Calculated properties

- Ti3Ta3C4Si2 (P-3m1), neutral C vacancy (site 2 of 2), 48-atom cell, from the pure elements: MACE-MPA-0 (machine-learned potential) energy of formation 2.22 eV
- β-PtO2 (Pnnm), neutral O vacancy, 24-atom cell, O-rich: MACE-MPA-0+D3(BJ) (machine-learned potential) energy of formation 2.63 eV
- MgRh2Si (P4/mmm), V(Mg) (q = 0) defect, 32 atoms per supercell, pure elements as reference: PET-OMat-S (machine-learned potential) energy of formation 1.92 eV
- V9W4 (R-3m), v(W) (q = 0) defect (15-fold site), V-rich environment, 52 atoms per supercell: HSE (remark: doubtful: it includes the strain energy of another functional's geometry) energy of formation 5.36 eV
- In13Bi3 (Amm2), V(Bi) (q = 0) defect (next to 2 Bi and 10 In), Bi-rich environment, 32 atoms per supercell: GGA-PBEsol (remark: doubtful) energy of formation 0.24 eV
- YAgAl2 (C2/m), neutral Y vacancy (16-fold site), 36-atom cell, from the pure elements: PET-MAD-S 1.6 (machine-learned potential) energy of formation 2.75 eV
- BaSrSiO4 (P21/m), V(Sr) (q = 0) defect, 28 atoms per supercell, pure elements as reference: DFT-LDA (remark: doubtful: it includes the strain energy of another functional's geometry) energy of formation 9.70 eV
- Cd4Hg2Se5Te (Cm), V(Cd) (q = 0) defect (site 4 of 4), 36 atoms per supercell, pure elements as reference: GGA-PBEsol (remark: doubtful) energy of formation 2.67 eV
- CaIn2TiO6 (R3), Ti(In) (q = 0) defect (site 1 of 2), 40 atoms per supercell, pure elements as reference: r²SCAN energy of formation -3.39 eV
- ZnAt2 (I-42d), O(i) (q = 0) defect, Zn-rich environment, 30 atoms per supercell: r²SCAN energy of formation -0.02 eV
- Sc3PdAg2 (P4/mmm), V(Pd) (q = 0) defect, 24 atoms per supercell, pure elements as reference: optB88-vdW (remark: doubtful: it includes the strain energy of another functional's geometry) energy of formation 2.54 eV
- In5GaN5Sb (P3m1), neutral N vacancy (site 4 of 5), 36-atom cell, from the pure elements: mBEEF (remark: doubtful: it includes the strain energy of another functional's geometry) energy of formation 1.73 eV
- Cs3K2AuAs2 (R-3m), Au(As) (q = 0) defect, 32 atoms per supercell, pure elements as reference: GGA-PBEsol energy of formation 1.89 eV
- Zr4InN3 (P63/mmc), V(Zr) (q = 0) defect (3-fold site), 48 atoms per supercell, pure elements as reference: GGA-PBEsol energy of formation 3.51 eV
- Li2H4O2BrI (Pmm2), I(Br) (q = 0) defect, 40 atoms per supercell, pure elements as reference: vdW-DF2 energy of formation 0.60 eV
- Ta3V3Rh2 (R32), v(Ta) (q = 0) defect, 32 atoms per supercell, pure elements as reference: optB88-vdW (remark: doubtful: it includes the strain energy of another functional's geometry) energy of formation 3.20 eV
- LaRh2PtB (P4/mmm), V(B) (q = 0) defect, 30 atoms per supercell, pure elements as reference: HSE (remark: doubtful: it includes the strain energy of another functional's geometry) energy of formation 1.32 eV
- In4Ga2As3Sb3 (P1), neutral Ga-on-Sb antisite (next to 1 Ga and 3 In), 36-atom cell, from the pure elements: SCAN+rVV10 (remark: doubtful: it includes the strain energy of another functional's geometry) energy of formation 1.14 eV
- ordered Sn0.5Ge0.5O (P4/nmm), Ge(i) (q = 0) defect, 32 atoms per supercell, pure elements as reference: rVV10 energy of formation 3.45 eV
- MgPb2SSe2 (P3m1), V(Mg) (q = 0) defect, 24 atoms per supercell, pure elements as reference: r2SCAN+rVV10 (remark: doubtful: it includes the strain energy of another functional's geometry) energy of formation 3.91 eV
- Sc2IrPtIn4 (Amm2), V(Sc) (q = 0) defect (next to 2 Ir), 24 atoms per supercell, pure elements as reference: DFT-LDA (remark: doubtful: it includes the strain energy of another functional's geometry) energy of formation 3.03 eV
- Y2IrRh (P4/mmm), Y(Ir) (q = 0) defect, 32 atoms per supercell, pure elements as reference: r2SCAN+SOC energy of formation 2.80 eV
- Zr6FeGa2 (P-62m), Fe(Zr) (q = 0) defect (14-fold site), 27 atoms per supercell, pure elements as reference: HSE (remark: doubtful: it includes the strain energy of another functional's geometry) energy of formation -1.00 eV
- Ca5Si2Bi (Fmmm), Ca(i) (q = 0) defect, 32 atoms per supercell, pure elements as reference: DFT-LDA (remark: doubtful: it includes the strain energy of another functional's geometry) energy of formation 2.16 eV
- Ca5Ga2Al (Fmmm), V(Ca) (q = 0) defect (14-fold site), 32 atoms per supercell, pure elements as reference: GGA-PBEsol energy of formation 1.63 eV
- TaVFe4 (F-43m), neutral Ta-on-V antisite, 24-atom cell, from the pure elements: r2SCAN+rVV10 energy of formation -0.57 eV
- Ag12Zn3Ga (P4/mmm), Ag(Zn) (q = 0) defect (site 1 of 2), 32 atoms per supercell, pure elements as reference: GGA-PBEsol energy of formation 0.12 eV
- Mg4Ni5Sn6 (Cm), neutral Mg vacancy (site 4 of 4), 45-atom cell, from the pure elements: HSE (remark: doubtful: it includes the strain energy of another functional's geometry) energy of formation 2.27 eV
- Pt5Ag3 (Cm), V(Pt) (q = 0) defect (site 3 of 3), Pt-rich environment, 32 atoms per supercell: MACE-MPA-0 (machine-learned potential) energy of formation 1.44 eV
- PtSeTe (P3m1), V(Pt) (q = 0) defect (site 3 of 5), 45 atoms per supercell, pure elements as reference: rVV10 energy of formation 1.89 eV
- AgCu4AuSn2 (Amm2), Cu(Au) (q = 0) defect, 32 atoms per supercell, pure elements as reference: MACE-MPA-0 (machine-learned potential) energy of formation 0.21 eV
- BaAg6In6 (C2/m), V(In) (q = 0) defect (site 2 of 3), 26 atoms per supercell, pure elements as reference: r2SCAN+SOC (remark: doubtful: it includes the strain energy of another functional's geometry) energy of formation 1.16 eV